Calculated properties

G0W0 from r2SCAN (with r2SCAN's spin-orbit coupling added) predicts that Ge2ON2 (No. 36) has a calculated minimum direct band gap (G0W0+SOC) of 5.17 eV and a calculated offset of the smallest direct gap above the band gap in G0W0 with SOC of 0.10 eV.
DFT (r2SCAN) predicts that CaHgO2 (No. 12) has an ε∞ (r2SCAN) of 4.03.
DFT (r2SCAN) gives CoAsS (Pbca) a calculated Eg of 0.98 eV. Experimentally, CoAsS (cobaltite, Pca21) has a band gap of 0.5 eV.
r2SCAN+rVV10 predicts that AgInSnSe4 (No. 82) has a B0 of 35 GPa.
hybrid DFT (HSE06) gives K3AgAl4O8 (No. 14) a calculated Eg of 4.07 eV.
DFT (r2SCAN) gives Sr3PbHf4Ge4O20 (No. 2) a cell volume per atom of 14.0 Å^3/atom.
r2SCAN, of the electrons alone, at long wavelengths gives NaGaTe2 (No. 26) an optical anisotropy Δn of 0.342 and a refraction index of 2.410.
optB86b-vdW predicts that Cu3Se4 (No. 166) has a formation energy from the elements of -0.06 eV/atom.
r2SCAN+U gives Na5Mn2AlF12 (No. 14) a formation energy from the elements of -3.17 eV/atom.
hybrid DFT (HSE06) gives ZnGa2GeN4 (No. 31) (temperature: 300, grain: 1000) a lattice thermal conductivity along the c axis at 300 K (BTE, HSE06) of 95.20 W/m·K.
r2SCAN+rVV10 predicts that Bi4SeS2 (No. 166) has a volume-normalized absorption cross-section of a small spherical particle in water, averaged over λ = 400–700 nm of 7.5 μm² per μm³.
r2SCAN, from the Fermi surface predicts that CsHo2Te3 (No. 187) has a ⟨ħω_p⟩ of 2.31 eV.
DFT-PBEsol gives a (01-12)-oriented surface of Li5Ga2Al2 (No. 164) a work function φ of 3.63 eV.
Meep, on PBEsol predicts that CaRu4B4 (P42/n) (gap: HSE06) has a best focus (BF) difference between two pitches on the photomask of 7.2 nm and a photomask dense-line image contrast of 94.8 %.
r2SCAN+U gives the (10-1) surface of Bi3Fe2GaO9 (Cc) a surface energy σ of 0.98 J/m2.
DFT-PBEsol gives Ta4O (P2/c) a B0 of 241 GPa.
HSE06 with spin-orbit coupling where it matters, over all directions predicts that RuBeSi (No. 43) has a conduction-band effective mass of 1.61 mₑ.
r2SCAN+rVV10 predicts that Li2Mg2GaAlN4 (P21) has a formation energy from the elements of -0.95 eV/atom.
r2SCAN+U gives Cu3WO6 (Pa-3) a calculated Eg of 1.98 eV.
DFT (r2SCAN) predicts that Ti4TaN5 (R3m) has a ρ_calc of 7.54 g/cm³, an E_hull (compound itself excluded from the hull) of 18 meV atom⁻¹, a cohesive energy per atom of 6.87 eV/atom and a DOS(EF) of 0.35 per eV per atom.
DFT (r2SCAN) gives BiAlSe2 (No. 140) a ρ_calc of 5.97 g/cm³, an E_hull (compound itself excluded from the hull) of 336 meV atom⁻¹, a cohesive energy per atom of 3.16 eV/atom and a DOS(EF) of 0.31 per eV per atom.
DFT (r2SCAN) gives zinc-blende InSb (F-43m) a shear modulus of 23 GPa and a Young's modulus (Y) of 58 GPa. In the lab, InSb (F-43m) shows a shear modulus of 24.2 GPa (zincblende, isotropic polycrystal average) and a Young's modulus of 61.9 GPa (zincblende, isotropic polycrystal average).
DFT (r2SCAN) gives Nb3VN4 (No. 187) a B0 of 329 GPa.
r2SCAN+U gives Tl2CuAsO4 (No. 14) a B0 of 25 GPa.